{"compound": "Cu5Cr2O2(PO4)4", "space_group": "C2/m", "method": "r2SCAN+U", "nearest-neighbour bond length d(P–O) [angstrom]": 1.50, "nearest-neighbour bond length d(Cu–O) [angstrom]": 1.88, "nearest-neighbour bond length d(Cr–O) [angstrom]": 1.90}
{"compound": "Na3Li3ZnF8", "space_group": "R-3m", "method": "r2SCAN", "Li quadrupolar coupling constant CQ (absolute value) [MHz]": 0.041, "max. NQR freq. (Li) [MHz]": 0.021, "zinc electric field gradient (Vzz) [×10²¹ V/m²]": 1.50, "η of the EFG at Zn": 0.00, "Zn quadrupolar coupling constant CQ (absolute value) [MHz]": 4.41, "max. NQR freq. (Zn) [MHz]": 1.32}
{"compound": "Mn2AuSe4", "space_group": "Fd-3m", "method": "r2SCAN", "elastic shear modulus [GPa]": 14.7, "Young's modulus [GPa]": 41.3, "Poisson coefficient": 0.40, "density ρ [g cm⁻³]": 6.71, "B [GPa]": 71.0, "A^U": 1.7}
{"compound": "YMgAg4", "space_group": "C2/m", "method": "r2SCAN", "density of electronic states at εF [per eV per atom]": 0.42}